{"formula": "Na5YO4", "sg": "Pbca", "xc": "r2SCAN", "magnetic moment per atom [μB per atom]": 0.00}
{"formula": "Mg2Co3Si", "sg": "R-3m", "xc": "r2SCAN", "remark": "the magnetic order is undecided", "magnetic moment per atom [μB per atom]": 0.00}
{"formula": "CuNiS2", "sg": "R3m", "xc": "PBEsol", "magnetic moment per atom [μB per atom]": 0.00}
{"formula": "Ba2Ca2Bi3", "sg": "Fdd2", "xc": "r²SCAN+rVV10", "magnetic moment per atom [μB per atom]": 0.00}